Calculated properties

Calculations on gaseous Si(nPr)Cl2 (name: dichloro(propyl)silicon) with CCSD(T)//ωB97X-D3(BJ) yield an adiabatic electron affinity (EA_a) of 2.24 eV.
Calculations on gaseous TaCl3(NMe2) (name: trichloro(dimethylamido)tantalum) with B2GP-PLYP-D3(BJ)//ωB97X-D3(BJ) (remark: not checked against measurements; a ground state's spin is unsure) yield an adiabatic electron affinity (EA_a) of 1.00 eV and a vertical detachment energy of the anion of 1.58 eV.
With B2GP-PLYP-D3(BJ)//ωB97X-D3(BJ), we obtain for gaseous HfCl(NMe2)3 (name: chlorotris(dimethylamido)hafnium) (remark: not checked against measurements; the ion is at best metastable; a dipole-bound anion wouldn't show in this basis) an adiabatic electron affinity (EA_a) of -0.50 eV.
With ωB97M-V//ωB97X-D3(BJ), we obtain for gaseous HfCl(OMe)3 (name: chlorotrimethoxohafnium) (remark: not checked against measurements; the ion is at best metastable; a dipole-bound anion wouldn't show in this basis) an adiabatic electron affinity (EA_a) of -0.28 eV.
Calculations on gaseous TaMeCl3 (name: trichloro(methyl)tantalum) with CCSD(T)//ωB97X-D3(BJ) (remark: not checked against measurements; a ground state's spin is unsure) yield an adiabatic electron affinity (EA_a) of 1.40 eV and a vertical detachment energy of the anion of 1.78 eV.
With ωB97M-V//ωB97X-D3(BJ), we obtain for gaseous LaClBr (name: bromochlorolanthanum) (remark: not checked against measurements) an adiabatic electron affinity (EA_a) of 1.34 eV.
Calculations on gaseous CH3CHSCH2CH3 with ωB97M-V//ωB97X-D3(BJ) (remark: not checked against measurements) yield an adiabatic electron affinity (EA_a) of 0.46 eV.
With ωB97M-V//ωB97X-D3(BJ), we obtain for gaseous (CH3)2SiOSi(CH3)2OCH3 (remark: not checked against measurements) an adiabatic electron affinity (EA_a) of 1.21 eV.
Calculations on gaseous AlH2(NiPr2) (name: (diisopropylamido)dihydridoaluminium) with ωB97M-V//ωB97X-D3(BJ) (remark: not checked against measurements; the ion is at best metastable) yield an adiabatic electron affinity (EA_a) of -0.13 eV and a vertical detachment energy of the anion of 0.55 eV.
Calculations on gaseous BCl2(NSi2H6) (name: dichloro(disilylamino)borane) with ωB97M-V//ωB97X-D3(BJ) (remark: not checked against measurements; the ion is at best metastable) yield an adiabatic electron affinity (EA_a) of -0.07 eV and a vertical detachment energy of the anion of 1.67 eV.
With B2GP-PLYP-D3(BJ)//ωB97X-D3(BJ), we obtain for gaseous AlMeF2 (name: difluoro(methyl)aluminium) (remark: not checked against measurements) an adiabatic electron affinity (EA_a) of 0.36 eV and a vertical detachment energy of the anion of 1.33 eV.
Calculations on gaseous AlF3(OMe2) (name: (dimethyl ether)trifluoroaluminium) with CCSD(T)//ωB97X-D3(BJ) (remark: not checked against measurements; the ion is at best metastable; a dipole-bound anion wouldn't show in this basis) yield an electron affinity (adiabatic, anion in loosely held pieces) of -0.37 eV.
Calculations on gaseous Si(CH2tBu)F3 (name: trifluoro(neopentyl)silane) with B2GP-PLYP-D3(BJ)//ωB97X-D3(BJ) (remark: the ion is at best metastable; a dipole-bound anion wouldn't show in this basis) yield an adiabatic electron affinity (EA_a) of -0.92 eV.
With ωB97M-V//ωB97X-D3(BJ), we obtain for gaseous AlMe(acac) (name: (acetylacetonato)(methyl)aluminium) (remark: not checked against measurements; a ground state's spin is unsure) an adiabatic electron affinity (EA_a) of 0.75 eV and a vertical detachment energy of the anion of 1.08 eV.
Calculations on gaseous Rh(EtCp)(cod) (name: (1,5-cyclooctadiene)(ethylcyclopentadienyl)rhodium) with r²SCAN-D4//ωB97X-D3(BJ) (remark: not checked against measurements; the ion is at best metastable) yield an adiabatic electron affinity (EA_a) of -0.17 eV and a vertical detachment energy of the anion of 0.26 eV.
With ωB97M-V//ωB97X-D3(BJ), we obtain for gaseous SiF3(OEt) (name: ethoxytrifluorosilane) (remark: not checked against measurements; the ion is at best metastable; a dipole-bound anion wouldn't show in this basis) an adiabatic electron affinity (EA_a) of -0.77 eV.